DFT results

According to DFT-HSE06, the C_Al-Hf_Al associate in sapphire (Al₂O₃) (charge +1, spin 1/2, about C3 symmetry, nucleus: Al with 6 O at 1.82 to 2.14 Å, 3.19 Å from the atom with the most spin, mean of 3 alike) (remark: this charge is never the stable one; the isotropic part lacks core polarization) has an a_iso(²⁷Al) of 12.2 MHz and a ²⁷Al anisotropic hyperfine constant b (A∥ = a + 2b) of 1.37 MHz.
According to r²SCAN on HSE06 geometries, the Zn_Al-Hᵢ associate in wurtzite AlN (charge -1, spin 1/2, about Cs symmetry, nucleus: Al with 4 N at 1.87 to 1.90 Å, 4.0 Å from the atom with the most spin) (remark: this charge is never the stable one; the isotropic part lacks core polarization) has an a_iso(²⁷Al) of 29.8 MHz and a ²⁷Al anisotropic hyperfine constant b (A∥ = a + 2b) of 2.47 MHz.